{"compound": "SrMgCdInSn", "space_group": "C2", "method": "HSE06", "calculated band gap [eV]": 0.00}